DFT results

a short-circuited Ru(0001)/Hf0.5Zr0.5O2(111)/Ru(0001) capacitor with a polar Pca2_1 film (6 cation planes thick, ordered alloy, hcp Ru strained to fit the film, abrupt single-domain model, polarization counted from cubic fluorite, with Nb in place of the metal of the electrode's first plane at its top interface, polarized away from the top interface, planes counted from the interface that the polarization points away from) was studied in r2SCAN+rVV10 (remark: not checked against measurements), where its out-of-plane polar cation–anion displacement in cation layer 1 equals 0.26 Å, its out-of-plane polar cation–anion displacement in cation layer 2 equals 0.22 Å, its out-of-plane polar cation–anion displacement in cation layer 3 equals 0.22 Å, its out-of-plane polar cation–anion displacement in cation layer 4 equals 0.22 Å, its out-of-plane polar cation–anion displacement in cation layer 5 equals 0.22 Å and its out-of-plane polar cation–anion displacement in cation layer 6 equals 0.27 Å.